We ran transition-state theory on PBEsol with r2SCAN+rVV10's prefactor on an isolated Ni atom adsorbed at the B-type ledge of Cu(111) (triangular microfacet geometry) (remark: the same calculation in r2SCAN+rVV10 missed its lab check on barriers; only a scale, as the barrier is under 3 kT) and found that its rate per path of hopping on the terrace (25 °C) is 3e+11 s⁻¹, its rate per path of hopping on the terrace (100 °C) is 4.4e+11 s⁻¹, its rate per path of hopping on the terrace (250 °C) is 7e+11 s⁻¹ and its rate per path of hopping on the terrace (400 °C) is 9e+11 s⁻¹.

When a Bᵢ center in molybdenum monophosphide (space group P6̄m2) (most favorable position, B surrounded by 3 P and 6 Mo atoms) is calculated with r2SCAN, the shortest B-P distance is 1.99 Å, the shortest B-Mo distance is 2.43 Å and the distance of B from the nearest ideal P site is 1.87 Å.

When the etch step F2(g) → F (on a further H) + F (on the site's neighbour Si), with the surface's C-Si and C-H parted, which frees HF (the first reaction of F2 near the C-Si back bond of (*Si)3CH) on (0001̄) face of 4H-SiC with one hydrogen atom bonded to every surface carbon atom (0.98 nm² surface cell) is calculated with HSE06-D3(BJ)//r2SCAN+rVV10 (remark: on the hexagonally stacked one of this polytype's two terraces), the calculated gap of the thin slab with its surface states (before the step) is 3.52 eV, the highest occupied level of the slab (before the step, relative to vacuum) is -4.48 eV and the lowest unoccupied level of the slab (before the step, relative to vacuum) is -0.96 eV.

We ran PBEsol on r2SCAN+rVV10 geometries on BaTiO₃ (perovskite, 8 f.u. cell, 1 Sr in place of Ba, 1 Hf in place of Ti) (single SQS, zero stress, space group R3m, pseudocubic axes a ≤ b ≤ c) (remark: not checked against measurements) and found that its mean Born effective charge of O along a is -2.97 e, its mean Born effective charge of O along b is -2.97 e and its mean Born effective charge of O along c is -2.97 e.

We ran LAK on r2SCAN geometries on AlN (P63mc) at a doping level of 1.3×10²¹ cm⁻³ (2.78% substitution of Al by Sn) (neutral dopants on a regular lattice, r2SCAN cell of the dopant-free crystal, SOC off) (remark: not checked against measurements) and found that its mean energy of the majority-spin Sn p level in the conduction band (above the valence band edge) is 5.70 eV, its bottom of the majority-spin Sn p level in the conduction band (above the valence band edge) is 5.50 eV, its top of the majority-spin Sn p level in the conduction band (above the valence band edge) is 5.88 eV, its filling of the majority-spin Sn p level in the conduction band is 0.0 % and its share on Sn of the majority-spin Sn p level in the conduction band is 37 %.

We ran r2SCAN on an O atom (bonded to 2 Ga and 1 Zn; 2.86 Å from the defect) at interstitial H (charge -1; as H on metal; nearest metals Ga at 1.5 Å, Ga at 2.6 Å, Ga at 2.8 Å, Ga at 3.1 Å and Zn at 3.1 Å) in non-crystalline Ga-Zn oxide of metal composition Ga:Zn = 2:1 (remark: not checked against measurements; a learned potential made the glass; usually not the lowest form at this charge; includes a lasting rearrangement of the glass; without the cell's charged background, about 0.2 eV higher per unit of positive charge; with the core hole its sign may differ) and found that its initial-state O 1s binding-energy shift (relative to its element's mean in the defect-free film) is -0.26 eV and its initial-state O 1s binding-energy shift (relative to the same atom without the defect) is 0.03 eV.

When an Pb adatom on suspended graphene with a double vacancy in which 4 of the edge carbons are substituted by O is calculated with RPBE on r2SCAN+rVV10 geometries (remark: the same calculation in r2SCAN+rVV10 missed its lab check; the highest hop lies on one face, not in the crossing), the energy relative to the free atom (at the transition state for passing through) is 1.73 eV and the energy relative to an adatom on the pristine sheet (at the transition state for passing through) is 1.70 eV.

We ran LAK ΔSCF on r2SCAN geometries on an N atom (bonded to 5 Ta at 2.10 to 2.20 Å; 3.0 Å from the defect's centre; in the electrode's outer plane) at C on O's site (2.1 Å into the amorphous Al2O3 from the electrode's outer plane) in a stack of TaN(001)/a-Al₂O₃/TaN(001) stack with 4.8 extra O atoms per nm² (remark: atoms' shifts narrowly missed their lab check; one small model of the interface; the stack has a lower, rebuilt form) and found that its core-level N 1s binding energy (from the Fermi level, calibrated to one measured line) is 397.56 eV and its core-level N 1s binding-energy shift (relative to the mean line inside the electrode without the defect) is -0.54 eV.

We ran RPBE//rev-vdW-DF2 on the reaction TiCpCl3* → Ti(cyclo[CCHCHCHCH])Cl3* + H* on Si-terminated C54-TiSi2(111) precovered with 3.7 N(CH3)2 per nm² (surface cell area 1.36 nm²) (remark: the layer rearranges into a higher form than its reference, and a lower one may exist; the reactant is unbound in this method, so this means little) and found that its activation barrier from the adsorbed reactant is 3.52 eV.

When a-LaSi₂ (simulated melt quench, clamped nuclei) is calculated with r2SCAN + Kubo-Greenwood on PBEsol geometries (remark: this method missed its lab check on glasses; such Si-rich glasses come out far too low; a learned potential made the glass), the residual resistivity is 264 μΩ cm.

When the removal of one surface atom as GeCl(g) on Cl-terminated Ge(111) (one Cl per top Ge) with 2.4 O per nm² adsorbed (1.25 nm² surface cell) is calculated with r2SCAN+rVV10 (remark: not checked against measurements; a rebuilt layer, which a real surface needn't reach; an upper bound), the removal energy (at the easiest site found, with any ligands taken from the surface) is 3.06 eV.

We ran PBEsol on the band of the O-H stretch of hydrogen-bonded OH bonded to Hf and Si (one mode per cell) at the reacting site after the step O-SiMe3* + HfCl4 → O-HfCl3* + SiMe3Cl (earlier: SiMe3(NMe2) binds at O-H and loses NMe2 as HNMe2) on OH-terminated α-cristobalite SiO₂(101) with 4.9 single Si-OH groups per nm² (cell area 1.6 nm²) (remark: the product may have lower forms) and found that its mean length of the stretching bonds is 0.997 Å.

When O interstitial near the SiO₂/Si₃N₄ interface (3.0 Å into the amorphous SiO2 from interface 1, bonded to 2 Si at charge 0, bonded to 2 Si at charge -2, Fermi level at the VBM of amorphous Si3N4, against O2 molecules) is calculated with HISS (remark: one site in one model; the defect moves or rebonds away from this site; not checked against measurements), the formation energy (charge 0) is 1.03 eV.

We ran ωB97M-V//ωB97X-D3(BJ) on the reactant complex of the gas-phase reaction MoCp2 + Si(OOH)(OSiH3)3 → MoH(OOSi(OSiH3)3)Cp2 (triplet; second reactant: a molecular model of a hydroperoxide; surface modeled: silica) (remark: not checked against measurements) and found that its enthalpy at 298 K relative to the separated reactants is -44.5 kJ/mol.

When monoclinic (P21/c) Hf0.5Zr0.5O2 with Si on 3.12% of the cation sites and Ce on 3.12% of the cation sites (stress-free, one quasi-random Hf15Zr15SiCeO64 cell) is calculated with HSE06 (remark: not checked against measurements), the calculated band gap (counting any defect levels) is 4.24 eV.

We ran rev-vdW-DF2 on CH3CCH adsorbed on Al/Ru-terminated RuAl(110) (remark: this method missed its lab check on binding energies) and found that its harmonic free energy of adsorption at 10 Pa (200 °C) is -1.72 eV, its harmonic free energy of adsorption at 10 Pa (300 °C) is -1.45 eV and its harmonic free energy of adsorption at 10 Pa (400 °C) is -1.18 eV.

When an O atom (neighbours Ga at 1.86 Å (which has 4 O), Ga at 1.87 Å (3 O), In at 2.35 Å (5 O); 3.45 Å from the defect) at an O vacancy holding one H (charge 0; as H on metal; the missing O was bonded to 3 In; nearest metals In at 2.0 Å, In at 2.1 Å, Ga at 2.4 Å, In at 2.6 Å and Ga at 3.1 Å) in non-crystalline In–Ga–Zn oxide with [In]:[Ga]:[Zn] = 2:3:1 is calculated with HSE06 on r2SCAN geometries (remark: a learned potential made the glass; it may ionize in a larger cell; this form is never the stable one in HSE06), the net s spin on the atom (in its PAW sphere) is 0.006 electrons and the net p spin on the atom (in its PAW sphere) is 0.091 electrons.

When the Si_Ge–F_O complex in α-quartz germanium(IV) oxide (charge +1, C1 symmetry, local vibrational mode: the 6th highest of 9, in a phonon gap) is calculated with r2SCAN (remark: its lab check passed, but had no case like this), the isotope shift of the harmonic wavenumber (³⁰Si in place of ²⁸Si at the defect's Si) is -1.1 cm-1.

We ran r2SCAN+rVV10 on a surface O atom (bonded to Ti, and to Si of the adsorbate; accepting an H bond from O; 0.1 Å above the adsorbate-free surface's top heavy atom) beside the adsorbed product of the step O-H* + SiH2Cl2 → O-SiH2Cl* + HCl on hydroxylated anatase TiO₂(001) at a terminal OH coverage of 4.7 nm⁻² (adsorbed at an areal density of 0.78/nm²) (remark: the real surface's full reconstruction is left out; the product may have lower forms) and found that its bond length O-Ti is 1.86 Å, its bond length O-Si (to the adsorbate) is 1.64 Å and its hydrogen-bond length from H to its acceptor (accepted from O) is 1.64 Å.

We ran DD-r2SCAN on a Pd_Zn center in wurtzite zinc monoxide (lowest-energy structure taken separately for each charge) (remark: not checked against measurements) and found that its transition level above valence band (+1/0) is 1.49 eV, its pressure coefficient of the transition level's height above the valence band (+1/0) is -10 meV/GPa and its pressure coefficient of the transition level's depth below the conduction band (+1/0) is 25 meV/GPa.

We ran ωB97M-V/SMD//B3LYP-D4 on NH₃-assisted hydrolysis of the Si–N bond in the silicon oxynitride cluster model Si(OSiH₃)(NH₂)₂-NHSiH₃ in aqueous solution (with 3 extra explicit water molecules and 1 M etchant, via an associative route) (remark: this method missed its lab check) and found that its electronic energy of the product complex relative to the separated reactants is -103.8 kJ/mol.

We ran CCSD(T)//ωB97X-D3(BJ) on the gas-phase dissociative ionization e⁻ + InF3(NCMe) → InF3⁺ + MeCN + 2 e⁻ (NCMe: acetonitrile) (remark: not checked against measurements) and found that its thermochemical threshold energy at 0 K is 14.38 eV.

When a Ga atom (bonded to 4 O at 1.85 to 1.91 Å) in non-crystalline In–Ga–Zn oxide with [In]:[Ga]:[Zn] = 10:1:1 (defect-free, melt-quenched sample 6) is calculated with r2SCAN with semicore states (remark: such values missed their lab check; a learned potential made the glass), the quadrupole coupling C_Q of ⁷¹Ga is 19.7 MHz.

When the reaction Zr(CH3O)(MeCp)(CH3)* → Zr(MeCp)(CH3)* + CH3O* on Al-terminated D023-ZrAl3(110) is calculated with r2SCAN+rVV10//rev-vdW-DF2 (remark: this method puts whole depositions too far uphill), the reaction energy (each species adsorbed separately) is -0.28 eV.

We ran BEEF-vdW on rescaled rev-vdW-DF2 geometries on atomic O adsorbed as a layer on the Co- and Si-terminated (110) face of CoSi₂ (O coverage of 9.9 atoms/nm²) (remark: the same calculation in rev-vdW-DF2 missed its lab check on pure metals) and found that its mean adsorption energy per O atom (O taken from gaseous H2O minus H2, negative if exothermic) is -1.17 eV.

We ran PBEsol + Landauer transport on the Σ11 (113)[11̄0] symmetric tilt grain boundary in L1₂ Al₃Sc with Ti at the Al site (0.9 at/nm² of solute) (remark: the same calculation in r2SCAN missed its lab check on pure metals' clean boundaries; the functionals differ widely on the added resistance; what a magnetic solute adds depends strongly on the functional; the functionals differ on the solute's moment; may not be converged) and found that its specific resistance added to the clean boundary's is -0.020 fΩ m², its specific resistance is 1.69 fΩ m², its mean electron reflection probability is 49.3 % and its Landauer conductance per area is 0.2911 ×10¹⁵ S/m².

When the reaction HCOOH* → HCO* + OH* on Mo(110) precovered with 2.3 (EtCp) per nm² (1.75 nm² cell) is calculated with harmonic transition-state theory on r2SCAN+rVV10//rev-vdW-DF2 (remark: the same calculation in rev-vdW-DF2 missed its lab check on clean surfaces' barriers), the log10 of the forward rate constant in s⁻¹ (200 °C) is 11.3, the log10 of the forward rate constant in s⁻¹ (300 °C) is 11.7, the log10 of the forward rate constant in s⁻¹ (400 °C) is 11.9 and the log10 of the backward rate constant in s⁻¹ (300 °C, per site at unit coverages) is -1.2.

We ran binary-encounter-Bethe (BEB) theory on G0W0 levels//ωB97X-D3(BJ) on gaseous Rh(thd)(CO)2 (name: dicarbonyl(2,2,6,6-tetramethyl-3,5-heptanedionato)rhodium) (remark: not checked against measurements) and found that its total electron-impact ionization cross section at 70 eV is 45.1 Å², its total electron-impact ionization cross section at 100 eV is 44.5 Å², its total electron-impact ionization cross section at 200 eV is 36.1 Å², its total electron-impact ionization cross section at 500 eV is 21.6 Å² and its total electron-impact ionization cross section at 1000 eV is 13.2 Å².

We ran harmonic transition-state theory on rev-vdW-DF2 on the reaction Rh(MeCp)(chd)* + O* → Rh(cyclo[CH2CHCHCHCHCH])(MeCp)* + OH* on Rh(111) precovered with 7.6 O per nm² (1.57 nm² cell, chd: 1,3-cyclohexadiene) (remark: this method missed its lab check on clean surfaces' barriers; includes a transfer of charge that depends on the cell, and is probably overstated; the layer has a lower arrangement that the search missed; the layer rearranges into a higher form than its reference, and a lower one may exist; the search may have missed a lower arrangement of the layer; may be too fast, as any rise to the separated fragments isn't counted) and found that its log10 of the forward rate constant in s⁻¹ (200 °C, per site at unit coverages) is 7.8, its log10 of the forward rate constant in s⁻¹ (300 °C, per site at unit coverages) is 8.7 and its log10 of the forward rate constant in s⁻¹ (400 °C, per site at unit coverages) is 9.3.

When the Si_Ga–Ca_Ga complex in wurtzite gallium mononitride (space group P6₃mc) (q = +1, S = 1/2, approximately C1 symmetry) is calculated with PBEsol on HSE06 geometries, the net spin on all the Ca atoms is 0.03 electrons, the net spin on all the Ga atoms is 0.00 electrons, the net spin on all the N atoms is 0.97 electrons and the net spin on all the Si atoms is 0.00 electrons.

When the surface reaction Ni(CH₂CHCH₂)₂(a) → Ni(CH₂CHCH₂)(a) + CH₂CHCH₂(a) over Ni-terminated Ni₂Si(100) (δ phase, axes b < a < c) is calculated with r2SCAN+rVV10//rev-vdW-DF2 (remark: this method puts whole depositions too far uphill), the reaction energy (each species adsorbed separately) is -0.39 eV.

When the band of the Hf-O stretch of O bonded to Al and Hf (mixed with the antisymmetric Al-O stretch of O bonded to three Al and Hf; Al-O stretch of O bonded to three Al and Hf; one mode per cell) at the reacting site after the step HfCl3* → HfCl2* + Cl* (earlier: HfCl4 dissociates at its bond to Cl) on clean α-Al₂O₃(0001) surface (cell area 1.4 nm²) is calculated with PBEsol (remark: such values missed their lab check in r2SCAN+rVV10; other bonds also changed, which the equation doesn't show; the product may have lower forms; less sure, as it couples to atoms that were held), the harmonic wavenumber is 661 cm-1.